Calculated properties

La2Pd3AgP4 (C222), Pt substituting for Pd (4-fold site), 1 in 9; HSE06; substitution energy E_sub: 0.14 eV
HgGa4Sb4Se (R3m), Zn-on-Ga substitution (Zn_Ga) (site 4 of 4), substituted fraction x = 1/16; PBEsol; substitution energy E_sub: 0.38 eV